formula & space group & functional & theoretical least direct gap [eV] \\
\hline
MgSc2O4 & Fd-3m, #227 & hybrid DFT (HSE06) & 5.72 \\